formula & space group & functional & remark & result \\
\hline
Ti3CuSr4O12 & Im-3m & r²SCAN & - & site-averaged Cu spin moment (incl. induced contributions) 1.4 μ_B \\
Na9GdSi4S12 & C2 & r²SCAN & - & site-averaged Gd spin moment (incl. induced contributions) 7 μ_B \\
TlPt(SO4)2 & C2/m & r²SCAN & - & site-averaged Pt spin moment (incl. induced contributions) 1 μ_B \\
VMnO4 & Cmcm & r²SCAN+U & - & site-averaged Mn spin moment (incl. induced contributions) 4 μ_B \\
N2H8VF5 & Pnma & r²SCAN+U+rVV10 & - & site-averaged V spin moment (incl. induced contributions) 2 μ_B \\
Fe4Ba2AsP3 & Amm2 & r²SCAN & - & site-averaged Fe spin moment (incl. induced contributions) 2.8 μ_B \\
CoCaF5 & P21/c & r²SCAN+U & - & site-averaged Co spin moment (incl. induced contributions) 4 μ_B \\
Cu2Co2Ca3P4 & P-3m1 & r²SCAN & With all its spins parallel, the crystal lies 21 meV per spin above this order in r2SCAN, which is far less than in the model. So its spins don't follow the model, and none of these values can be relied on & site-averaged Co spin moment (incl. induced contributions) 1.05 μ_B \\
MoGa2InO6 & C2/c & r²SCAN+U & - & site-averaged Mo spin moment (incl. induced contributions) 3 μ_B \\
CoMg2N2 & C2/m & r²SCAN & - & site-averaged Co spin moment (incl. induced contributions) 2.23 μ_B \\
MoSeCl3 & C2/c & r²SCAN+U+rVV10 & - & site-averaged Mo spin moment (incl. induced contributions) 2 μ_B \\
HfMnIrAl & I-4m2 & r²SCAN & - & site-averaged Mn spin moment (incl. induced contributions) 4.13 μ_B \\